Pca2₁ ZrO2 with 3.12% Be on cation sites, compensated by vacancies on 1.56% of O sites, 0% biaxial strain relative to the polar phase's (111) plane, lowest-energy orientation for this phase, one Zr31BeO63 SQS cell; r²SCAN+rVV10; effective number of nearest neighbors of Be: 3.0; d_mean(Be), bond length: 1.564 Å; effective number of nearest neighbors of Zr: 6.6; d_mean(Zr), bond length: 2.140 Å; effective number of nearest neighbors of O: 3.3; d_mean(O), bond length: 2.114 Å